{"formula": "Ga2AsSb", "sg": "Pmn21", "case": "Ge substitutional on Ga (GeGa) (site 3 of 4), 1 in 16", "xc": "hybrid DFT (HSE06)", "remark": "doubtful", "substitution energy [eV]": 1.5}
{"formula": "Nb6NiCu", "sg": "I4/mmm", "case": "(100) surface, 6.9 Å film", "xc": "DFT (PBEsol)", "density of states within about 0.2 eV of the Fermi level [states/eV per atom]": 1.172}